Computed values

Compound  Space group  System  Method  Remark  Calculated band gap [eV]
HfAuN  -  (010) film, about 10 Å thick (on the ordered crystal's own axes), with Hg for the outermost Au  HISS  -  0.00
Mn$_2$ZrWO$_8$  Cmmm  -  HSE06  not the ground state  2.50
CBiO3  R-3m  sheet, 1 layer  HSE06+D3  -  3.30
HfTaS2Se2  C2/m, no. 12  two-dimensional (2D) nanosheet, thickness of 2 layers  HISS  -  0.00